Computed values

## hydroxylated α-cristobalite SiO2(101) (4.9 OH/nm², single silanols), etch step (*NH)2(*O)SiF + HCl(g) → (*NH)2SiClF + *OH (HCl breaking the Si-O back bond; NH in place of two of the site's O neighbours), 1.63 nm² surface cell
HSE06-D3(BJ)//r²SCAN+rVV10 with a ωB97M-V cluster correction results
remark: not checked against measurements
reactant adsorption energy (negative if bound): -0.48 eV
energy of reaction (infinitely separated reactants to product): 0.45 eV

## clean Si(111)-(2×2) adatom reconstruction, reaction PH3(g) → PH2* + H* (dissociative adsorption; PH2 goes to the Si rest atom and H to the Si adatom) at an adatom and the nearest rest atom (bare Si and bare Si), 1.54 nm² surface cell
rev-vdW-DF2//r²SCAN+rVV10 results
remark: not checked against measurements; the path was followed in a higher electronic state; the surface has already gained unpaired spins
adsorption energy before reaction (negative if bound): -0.39 eV